First-principles data

YGeNO₂ (No. 24), fixed YTiNO₂ cell by HSE06 → average nearest-neighbor distance ⟨dNN⟩ 2.027 Å, average Ge-site bond length (6 nearest neighbors) 1.982 Å
Mo₃S₄Se₂, two-dimensional structure by PBEsol → average nearest-neighbor distance ⟨dNN⟩ 2.415 Å, out-of-plane distance between the outermost atoms 3.439 Å, unit cell dimension a 3.170 Å, unit-cell parameter b 17.44 Å, average Mo-site bond length (6 nearest neighbors) 2.466 Å
PtSn₂VS₈ (No. 164), fixed VSn₂PtSe₈ cell by r2SCAN+rVV10 → average nearest-neighbor distance ⟨dNN⟩ 2.524 Å, average S-site bond length (3 nearest neighbors) 2.524 Å
GeIn₄STe₆ (No. 164), fixed GeSb₄STe₆ cell by r2SCAN+rVV10 → average nearest-neighbor distance ⟨dNN⟩ 2.895 Å, average In-site bond length (6 nearest neighbors) 2.968 Å
ZrVCN (No. 160), +1% uniaxial deformation along [0001], cell otherwise fixed by r2SCAN → average nearest-neighbor distance ⟨dNN⟩ 2.169 Å, shortest V–neighbor distance in the first coordination shell 2.109 Å, longest V bond length in the first coordination shell 2.184 Å
Mg₅Ti₂ (No. 166), fixed Ti₂Al₅ cell by r2SCAN → average nearest-neighbor distance ⟨dNN⟩ 2.797 Å, average Mg-site bond length (12 nearest neighbors) 2.870 Å
ScLaO (No. 129), fixed LaAlO cell by PBEsol → average nearest-neighbor distance ⟨dNN⟩ 2.530 Å, average Sc-site bond length (4 nearest neighbors) 2.966 Å
AlTa₅C₂ (No. 187), fixed Hf₅AlC₂ cell by r2SCAN → average nearest-neighbor distance ⟨dNN⟩ 2.469 Å, Ta-site bond distance averaged over the first neighbor shell 2.743 Å
Ag₄TiSc (No. 123), fixed ScTiCu₄ cell by PBEsol → average nearest-neighbor distance ⟨dNN⟩ 2.626 Å, Ag-site bond distance averaged over the first neighbor shell 2.737 Å
CdRbCO₃F (No. 187), fixed KCdCO₃F cell by r2SCAN → average nearest-neighbor distance ⟨dNN⟩ 1.761 Å, average Rb-site bond length (9 nearest neighbors) 2.808 Å
CrAg₃F₇ (No. 8), fixed Ag₃TiF₇ cell by PBEsol → average nearest-neighbor distance ⟨dNN⟩ 1.966 Å, average Cr-site bond length (6 nearest neighbors) 1.846 Å
NiPd₃Ti₂Ge₃ (No. 38), under biaxial strain of -2.25% in the (001) plane, other dimensions fixed by r2SCAN → average nearest-neighbor distance ⟨dNN⟩ 2.503 Å, shortest Ni–neighbor distance in the first coordination shell 2.476 Å, longest Ni bond length in the first coordination shell 2.487 Å